First-principles data

## ScRh3 (space group Pm-3m)
r²SCAN+rVV10 results
bulk modulus: 212 GPa

## CaMgTe$_{2}$O$_{8}$ (space group P2/c)
r²SCAN+rVV10 results
calculated band gap: 2.9 eV

## double perovskite Ca$_{2}$NiWO$_{6}$
r²SCAN+U results
energy of formation: -2.6 eV per atom

## YTa2N4 (space group Pnma)
DFT-r2SCAN results
energy of formation: -1.5 eV per atom

## Cu$_{9}$Si (space group Cmmm)
DFT-r2SCAN results
volume: 12 Å³ per atom

## GaCrO$_{3}$ (space group R$\bar{3}$)
r²SCAN+U results
net moment: 0.0 μB per atom

## Nd$_{2}$NiCoO$_{6}$ (space group P2$_{1}$/c)
DFT-r2SCAN results
remark: 4f moments left out
net moment: 0.3 μB per atom

## SrPr$_{4}$Sn$_{15}$ (space group P4/mmm)
DFT-r2SCAN results
volume: 27 Å³ per atom

## LiCuO (space group I4/mmm)
DFT-r2SCAN results
calculated band gap: 1.5 eV

## CaYBiS4 (space group P2/m)
r²SCAN+rVV10 results
shear modulus: 33 GPa
Young's modulus: 82 GPa

## NaSrFeF6 (space group P212121), (101) surface
DFT-PBEsol results
remark: perhaps lowered by a distortion
surface energy: 0.4 J/m²

## LiSbTeO$_{6}$ (space group R3)
DFT-r2SCAN results
shear modulus: 109 GPa
Young's modulus: 256 GPa